{"formula": "Pt5Sr", "sg": "P6/mmm", "case": "(10-10)-plane biaxial strain: +2.4%", "xc": "WC", "DOS near EF (about ±0.2 eV) [states/eV per atom]": 0.645, "strain energy Es [meV per atom]": 20.28, "average in-plane stress (σxx + σyy)/2 (tensile > 0) [GPa]": 7.123}
{"formula": "Ca2MgPd2", "sg": "Immm", "case": "(001) biaxial strain, ε∥ = +2.4%, ε⊥ = 0", "xc": "AM05", "DOS near EF (about ±0.2 eV) [states/eV per atom]": 0.428}
{"formula": "fluorite-type CoSi2", "sg": "Fm-3m", "case": "-3% uniaxial strain along [111]", "xc": "LDA", "DOS near EF (about ±0.2 eV) [states/eV per atom]": 0.334, "avg. Fermi velocity vF [10⁵ m/s]": 7.473, "strain energy Es [meV per atom]": 9.915, "uniaxial tensile stress (negative in compression) [GPa]": -8.412}
{"formula": "AgNb8", "sg": "I4/mmm", "xc": "LDA", "DOS near EF (about ±0.2 eV) [states/eV per atom]": 0.935}